Calculated properties

Q: What does r2SCAN+U give for monoclinic LaCu3AlTc3O12 (space group P21/m, No. 11)?
A: The ΔH_f is -1.97 eV atom⁻¹.